Calculated properties

dicobalt carbide [Pnnm, No. 58], ε_[100] = +2.4%, uniaxial
functional: OFR2
density of states N(E) averaged over approximately EF ± 0.2 eV: 1.014 states/eV per atom
energy relative to the unstrained structure: 3.300 meV per atom
uniaxial stress (tension positive): 4.964 GPa

Hf8Ag2CuNi [I4/mmm, No. 139]
functional: LDA
density of states N(E) averaged over approximately EF ± 0.4 eV: 0.619 states/eV per atom